At the r²SCAN level, an O atom (bonded to 4 Zn; 3.91 Å from the defect) at interstitial H (charge -1; as H on metal; nearest metals Ga at 1.5 Å, Zn at 2.8 Å, Zn at 2.9 Å, Ga at 3.1 Å and Ga at 3.2 Å) in amorphous Ga-Zn-O with Ga:Zn = 1:1 (remark: such values missed their lab check; a learned potential made the glass; usually not the lowest form at this charge) shows a nuclear quadrupole coupling constant C_Q of ¹⁷O of 2.28 MHz and an EFG asymmetry parameter η of 0.56.
At the r²SCAN level, an O atom (bonded to 4 In; 3.09 Å from the defect) at an O vacancy (charge 0; the missing O was bonded to 3 In and 1 Zn; nearest metals In at 1.7 Å, Zn at 1.9 Å, In at 2.5 Å, In at 2.6 Å and In at 3.2 Å) in amorphous oxide with a metal composition of In:Ga:Zn = 2:1:3 (remark: such values missed their lab check; a learned potential made the glass; includes a lasting rearrangement of the glass) shows a nuclear quadrupole coupling constant C_Q of ¹⁷O of -1.41 MHz and an EFG asymmetry parameter η of 0.80.
According to r²SCAN with semicore states, an O atom (bonded to 1 Ga and 2 Zn at 1.84 to 1.97 Å) in amorphous oxide with a metal composition of In:Ga:Zn = 3:2:1 (no defects, quench #8) (remark: such values missed their lab check; a learned potential made the glass) has a nuclear quadrupole coupling constant C_Q of ¹⁷O of -4.39 MHz.
According to r²SCAN, an O atom (bonded to 3 Ga; 2.91 Å from the defect) at an O vacancy (charge +2; the missing O was bonded to 3 Ga; nearest metals Ga at 2.2 Å, Ga at 2.3 Å, Ga at 2.4 Å, Ga at 2.9 Å and Ga at 3.3 Å) in amorphous Ga-Zn-O with Ga:Zn = 5:1 (remark: such values missed their lab check; a learned potential made the glass) has a nuclear quadrupole coupling constant C_Q of ¹⁷O of 6.37 MHz and an EFG asymmetry parameter η of 0.55.
At the LAK on r²SCAN geometries level, an O atom (bonded to 1 Ga and 2 Zn; 2.55 Å from the defect) at an O vacancy holding one H (charge -1; as H on metal; the missing O was bonded to 3 Ga; nearest metals Ga at 1.5 Å, Ga at 1.9 Å, Ga at 2.0 Å, Zn at 2.5 Å and Zn at 3.4 Å) in amorphous Ga-Zn oxide (Ga:Zn = 1:2) (remark: such values missed their lab check; a learned potential made the glass; it may ionize in a larger cell; metals trap two of the electrons, and in HSE06 such forms are almost never as stable as charge +1) shows a nuclear quadrupole coupling constant C_Q of ¹⁷O of 4.57 MHz.
According to HSE06 on r²SCAN geometries, an O atom (bonded to 3 In; to 4 In without the defect; 3.16 Å from the defect) at interstitial H (charge +1; as a hydroxyl; nearest metals In at 2.6 Å, In at 2.7 Å, In at 2.7 Å, In at 2.9 Å and In at 2.9 Å) in amorphous In2O3 (remark: such values missed their lab check; a learned potential made the glass) has a nuclear quadrupole coupling constant C_Q of ¹⁷O of 5.58 MHz.
According to LAK on r²SCAN geometries, an O atom (bonded to 3 Ga; 3.79 Å from the defect) at interstitial H (charge +1; as a hydroxyl; nearest metals Ga at 2.4 Å, Ga at 2.5 Å, Ga at 2.7 Å, Ga at 2.7 Å and In at 3.5 Å) in amorphous In-Ga-O with In:Ga = 1:5 (remark: such values missed their lab check; a learned potential made the glass; includes a lasting rearrangement of the glass) has a nuclear quadrupole coupling constant C_Q of ¹⁷O of 5.36 MHz.
According to r²SCAN, an O atom (of a hydroxyl; neighbours Ga at 1.89 Å (which has 4 O), Zn at 2.03 Å (4 O), Zn at 2.35 Å (3 O); H at 1.002 Å; 1.0 Å from the defect) at interstitial H (charge -1; as a hydroxyl; nearest metals Ga at 2.5 Å, Zn at 2.5 Å, Zn at 2.5 Å, Zn at 2.6 Å and Ga at 2.7 Å) in amorphous Ga-Zn-O with Ga:Zn = 2:1 (remark: such values missed their lab check; a learned potential made the glass; metals trap two of the electrons; includes a lasting rearrangement of the glass; the sign means little, as η is near 1) has a nuclear quadrupole coupling constant C_Q of ¹⁷O of -4.46 MHz and an EFG asymmetry parameter η of 0.88.
At the HSE06 on r²SCAN geometries level, an O atom (bonded to 4 In; 2.97 Å from the defect) at an O vacancy holding one H (charge +1; as H on metal; the missing O was bonded to 3 In; nearest metals In at 1.9 Å, In at 2.0 Å, In at 2.1 Å, In at 3.6 Å and In at 3.7 Å) in amorphous In-Zn-O with In:Zn = 5:1 (remark: such values missed their lab check; a learned potential made the glass) shows a nuclear quadrupole coupling constant C_Q of ¹⁷O of 2.59 MHz.
According to LAK on r²SCAN geometries, an O atom (bonded to 1 In, 1 Ga and 1 Zn; to 2 In, 1 Ga and 1 Zn without the defect; 3.84 Å from the defect) at interstitial H (charge +1; as a hydroxyl; nearest metals In at 2.6 Å, Zn at 2.7 Å, In at 2.8 Å, In at 2.8 Å and Ga at 2.9 Å) in amorphous oxide with a metal composition of In:Ga:Zn = 5:1:6 (remark: such values missed their lab check; a learned potential made the glass) has a nuclear quadrupole coupling constant C_Q of ¹⁷O of 3.67 MHz.
According to LAK on r²SCAN geometries, an O atom (bonded to 1 In and 2 Ga at 1.86 to 2.24 Å) in amorphous oxide with a metal composition of In:Ga:Zn = 2:3:1 (no defects, quench #4) (remark: such values missed their lab check; a learned potential made the glass) has a nuclear quadrupole coupling constant C_Q of ¹⁷O of 5.36 MHz.
At the r²SCAN level, an O atom (bonded to 1 In, 1 Ga and 2 Zn; 2.90 Å from the defect) at an O vacancy holding one H (charge -1; as H on metal; the missing O was bonded to 1 In and 2 Zn; nearest metals Zn at 1.8 Å, Zn at 2.0 Å, In at 2.1 Å, In at 3.3 Å and Ga at 3.4 Å) in amorphous oxide with a metal composition of In:Ga:Zn = 3:1:2 (remark: such values missed their lab check; a learned potential made the glass; it may ionize in a larger cell; metals trap two of the electrons, and in HSE06 such forms are almost never as stable as charge +1) shows a nuclear quadrupole coupling constant C_Q of ¹⁷O of -2.03 MHz and an EFG asymmetry parameter η of 0.72.